crystal, case, theory, remark, result
H2S adsorbed on β-Si3N4(0001) with 6.0 NH2 and 6.0 NH per nm², "coverage 0.67 per nm², intact", r2SCAN+rVV10, -, "S-H(ads)···N hydrogen bond length (shortest, H···N) 2.17 Å; largest Δd(S-H) on adsorption 0.013 Å"
CH2CH2OH/Rh(111) adsorption system, -, rev-vdW-DF2, this method missed its lab check, "E_form (ref. CH4(g), H2O(g), H2(g)) 1.39 eV"
the gas-phase dissociative ionization e⁻ + GeH2(SMe2) → GeH(SMe2) + H⁺ + 2 e⁻, -, CCSD(T)//ωB97X-D3(BJ), not checked against measurements, thermodynamic energy threshold E_thr at 0 K 16.59 eV
a-InGaZnO (In:Ga:Zn = 2:1:2), "H atom (of a hydroxyl; nearest O at 0.995 and 1.67 Å; its O has Zn at 2.10 Å (which has 4 O), In at 2.19 Å (6 O), In at 2.19 Å (5 O)) at interstitial H (charge -1; as a hydroxyl; nearest metals In at 2.6 Å, Zn at 2.7 Å, In at 2.7 Å, In at 2.7 Å and In at 2.8 Å)", LAK on r2SCAN geometries, "such values missed their lab check, which had only other elements; a learned potential made the glass; it may ionize in a larger cell; metals trap two of the electrons, and in HSE06 such forms are almost never as stable as charge +1; includes a lasting rearrangement of the glass", ²H NMR quadrupolar coupling parameter C_Q 0.199 MHz; EFG asymmetry parameter η 0.07
Ti(OEt)4 adsorbed on bare Cu(111), molecularly adsorbed at 0.67 per nm², rev-vdW-DF2, "the same calculation in r2SCAN+rVV10 missed its lab check; counts from the monomer, though the vapour can be largely dimers", "electronic adsorption energy ΔE_ads, exothermic negative -1.15 eV"
an extra Li atom in amorphous Si4O5N2, Fermi level at mid-gap, DFT (r2SCAN), not checked against measurements; a learned potential made the glass, energetically favored charge state 1 e
reaction [Ti(OH)4(H2O)2] + C3H7NO2 ⇌ [Ti(C3H6NO2)(OH)3(H2O)] + 2 H2O in aqueous solution, "ligand, in any protonation state: L-alaninate", LC-ωPBE-D3(BJ)/SMD//B3LYP-D4 with no outer waters, "not checked against measurements, and ωB97M-V/SMD's mean absolute error on binding constants is 8.1 log units", log K at 25 °C 9.7
H-covered GaN(0001)-2×2 with N adatoms, "reaction In(CH3)3(g) + H* → In(CH3)2* + CH4(g) (exchange with a surface group; the molecule's C atom bonds to the surface group's H atom, and the rest of the molecule stays on the surface) at a surface N adatom, 1.05 nm² cell", rev-vdW-DF2//r2SCAN+rVV10, not checked against measurements, "energy barrier measured from the adsorbed state 1.31 eV; transition-state energy relative to the separated reactants 0.55 eV; barrier for the back reaction of the adsorbed products 1.55 eV; ΔE‡_overall, largest rise from any state to a subsequent one, desorption step included 1.31 eV"
polar orthorhombic HfO2 (space group 29) with cation-site Ca at 6.25% and compensating O vacancies on 3.12% of the O sublattice, "(111) film, equibiaxial strain +2%, one SQS realization, cell contents Hf30Ca2O62", r2SCAN+rVV10, -, average Born effective charge of Ca 2.53 e; average Born effective charge of Hf 5.14 e; average Born effective charge of O -2.57 e
second intermediate in the aqueous cleavage of the Si-O bond of SiF3-OSi(CH3)3 (a cluster model of a silylated oxide or low-k film) by F⁻, "3 further explicit waters, etchant at 1 mol/L, associative path; at this point: adduct", ωB97M-V/SMD//B3LYP-D4, -, Si-O Wiberg bond order (bond to the leaving group) 0.58; charge of the central Si in Knizia's intrinsic atomic orbital scheme 1.97 e; IAO atomic charge on the departing O atom -1.00 e
"hydroxylated monoclinic HfO2(-111), with 2.3 terminal OH and 2.3 bridging OH per nm²", surface Hf atom (bonded to 7 O; 2.2 Å below the surface's top heavy atom; one of 3 alike), r2SCAN ΔSCF on r2SCAN+rVV10 geometries, "its lab check passed, but had no case like this; its calibration, in a metal, may not carry over; less sure for a transition metal in a compound", hafnium 4f7/2 ionisation energy referred to the vacuum level and calibrated against one measured line 21.59 eV
gaseous Al(EtCp)Cl2, -, ωB97X-D3(BJ), -, electric dipole moment 4.37 D